| Compound | Space group | System | Method | Remark | Result |
|---|---|---|---|---|---|
| zirconium nitride (ZrN) | Fm-3m, cubic | Pt_{N} defect | PBEsol on r2SCAN geometries | not checked against measurements | dissolution energy of Pt with bulk Pt and N2 as reference states 5.91 eV |
| amorphous In2O3 (a-In2O3) | - | In atom (bonded to 6 O; 3.85 Å from the defect) at an O vacancy holding one H (charge -1; as H on metal; the missing O was bonded to 3 In; nearest metals In at 1.4 Å, In at 1.9 Å, In at 2.3 Å, In at 3.1 Å and In at 3.8 Å) | DFT-r2SCAN | not checked against measurements; a learned potential made the glass; metals trap two of the electrons, and in HSE06 such forms are almost never as stable as charge +1; without the cell's charged background, about 0.2 eV higher per unit of positive charge; with the core hole its sign may differ | initial-state In 1s binding energy relative to the average for indium in the defect-free film -0.12 eV; defect-induced initial-state shift in the In 1s binding energy of the same atom 0.06 eV |